DFT results

## olivine-type NaErGeO₄
r²SCAN results
stiffness matrix element C11: 178 GPa
stiffness matrix element C12: 65.4 GPa
stiffness matrix element C13: 74.9 GPa
stiffness matrix element C22: 162 GPa
stiffness matrix element C23: 60.0 GPa
stiffness matrix element C33: 176 GPa

## Pt₃RhTe₈ (C2/m, no. 12)
r²SCAN+rVV10 results
stiffness matrix element C46: -16.6 GPa

## Sc₄IrAl₃ (Pmmm, no. 47)
r²SCAN results
stiffness matrix element C44: 31.7 GPa
stiffness matrix element C55: 97.6 GPa
stiffness matrix element C66: 95.6 GPa

## LaInGaSn (Pmmm)
r²SCAN results
stiffness matrix element C11: 105 GPa
stiffness matrix element C12: 36.8 GPa
stiffness matrix element C13: 40.9 GPa
stiffness matrix element C22: 90.7 GPa
stiffness matrix element C23: 43.8 GPa
stiffness matrix element C33: 93.2 GPa

## Y₂RhIrAl (Imm2, no. 44)
r²SCAN results
stiffness matrix element C11: 192 GPa
stiffness matrix element C12: 103 GPa
stiffness matrix element C13: 93.7 GPa
stiffness matrix element C22: 176 GPa
stiffness matrix element C23: 55.9 GPa
stiffness matrix element C33: 220 GPa

## Mg₃Pd₄Sn (I4/mmm, no. 139)
r²SCAN results
stiffness matrix element C11: 185 GPa
stiffness matrix element C12: 49.8 GPa
stiffness matrix element C13: 104 GPa
stiffness matrix element C33: 132 GPa
stiffness matrix element C44: 66.1 GPa
stiffness matrix element C66: 11.0 GPa

## BaMgAgAu (R3m, no. 160)
r²SCAN results
stiffness matrix element C11: 78.0 GPa
stiffness matrix element C12: 35.9 GPa
stiffness matrix element C13: 24.0 GPa
stiffness matrix element C33: 56.2 GPa
stiffness matrix element C44: 14.9 GPa
stiffness matrix element C14: -0.8 GPa

## ScCo₄Al₃ (P4/mmm, no. 123)
r²SCAN results
stiffness matrix element C11: 301 GPa
stiffness matrix element C12: 42.6 GPa
stiffness matrix element C13: 76.4 GPa
stiffness matrix element C33: 295 GPa
stiffness matrix element C44: 121 GPa
stiffness matrix element C66: 98.9 GPa

## MnAs4 (C2/m)
r²SCAN results
stiffness matrix element C44: 25.1 GPa
stiffness matrix element C55: 33.1 GPa
stiffness matrix element C66: 30.3 GPa
stiffness matrix element C15: -21.6 GPa
stiffness matrix element C25: -11.8 GPa
stiffness matrix element C35: -12.0 GPa

## YMnF₅ (C2/c, no. 15)
r²SCAN+U results
stiffness matrix element C46: -9.8 GPa

## NaZn2(HPO4)(PO4) (P-1)
r²SCAN results
stiffness matrix element C45: 3.9 GPa
stiffness matrix element C46: 6.3 GPa
stiffness matrix element C56: 1.2 GPa

## ZrTiAs (I4/mmm)
r²SCAN results
stiffness matrix element C11: 218 GPa
stiffness matrix element C12: 123 GPa
stiffness matrix element C13: 88.0 GPa
stiffness matrix element C33: 270 GPa
stiffness matrix element C44: 70.5 GPa
stiffness matrix element C66: 130 GPa